Formula  Symmetry  Case  Method  Remark  Result
hexagonal Si  P6₃/mmc, No. 194  T2-type planar fault (I3) lying on (0001)  r²SCAN  not checked against measurements  planar fault energy -84.1 mJ/m²; unrelaxed fault energy -79.3 mJ/m²
RhCl(PF3)2 adsorbed on Rh(211)  -  -  detailed balance with unit sticking on r2SCAN+rVV10//rev-vdW-DF2  the same calculation in rev-vdW-DF2 missed its lab check on binding energies; a bond is so stretched that an adsorbate may be little more than its pieces; some starts fell apart, so it may be short-lived; the slab's lower magnetic state isn't used  desorption rate constant at 200 °C, log10(k/s⁻¹) -32.8; desorption rate constant at 300 °C, log10(k/s⁻¹) -24.1; desorption rate constant at 400 °C, log10(k/s⁻¹) -17.9
hexagonal MoP  P6̄m2, No. 187  unsupported 1.11-nm-thick nanosheet with (0001) faces, made, thickness 7 atomic layers, two P-terminated surfaces, T = 300 K, I ∥ [11̄00]  PBEsol on rescaled r2SCAN geometries  not checked against measurements  conductance per unit width in the ballistic limit 4.36 G₀/nm; ballistic conductance per unit cross-sectional area 0.306 ×10¹⁵ S/m²; ballistic conductance per area normalized to the bulk value 0.494; relative conductivity σ/σ_bulk (constant-τ approximation, same τ for both) 0.269
amorphous In-Ga oxide (In:Ga = 1:1)  -  Ga atom (neighbours O at 1.82, 1.85, 1.88 and 1.94 Å; nearest metal Ga at 2.94 Å; 4.19 Å from the defect) at interstitial H (charge 0; as H on metal; nearest metals Ga at 1.9 Å, Ga at 2.5 Å, In at 2.7 Å, Ga at 2.7 Å and In at 2.7 Å)  LAK on r2SCAN geometries  a learned potential made the glass; this form is never the stable one in HSE06  s-orbital spin population in the atom's PAW sphere 0.003 electrons; atomic p spin population (PAW sphere) 0.004 electrons; net spin of d character in the atom's projector augmented-wave sphere 0.001 electrons
dissociation of gaseous Nb(SH)₅ into Nb(SH)₄ and SH  -  -  r2SCAN-D4//ωB97X-D3(BJ)  not checked against measurements  ΔE_diss(0 K) 2.06 eV
orthorhombic Si₂N₂O  Cmc2₁, No. 36  point defect V_Si, charge -3, spin 1/2, about C1 symmetry, nucleus: Si with 1 O at 1.63 Å and 3 N at 1.65 to 1.74 Å, 1.65 Å from the atom with the most spin  DD-PBE0 on HSE06 geometries  the isotropic part lacks core polarization  isotropic ²⁹Si hyperfine parameter A_iso 32.9 MHz; anisotropic part b of the silicon-29 hyperfine interaction (where A∥ = a + 2b) -1.80 MHz
near-interface C dangling bond backed by three Si, SiO₂ on 4H-SiC(11̄00)  -  0.2 Å into the 4H-SiC from interface 1, total charge 0, reaction: C• + H2 → C-H + H  r2SCAN+rVV10  one path at one site in one model; the same calculation in HSE06 missed its lab check  initial-state energy relative to the isolated neutral dangling bond and gas-phase H₂ -0.12 eV; ETS − E(DB⁰) − E(H₂, gas) 0.38 eV; EFS relative to neutral DB + H₂(g) -0.03 eV; ΔE of reaction, isolated reactants to isolated products 0.14 eV
gas-phase ion-pair formation e⁻ + Et2S2 → CH3CHSSCH2CH3⁺ + H⁻ + e⁻  -  parent molecule: diethyl disulfide  ωB97M-V//ωB97X-D3(BJ)  not checked against measurements  Eth (thermochemical, 0 K) 9.65 eV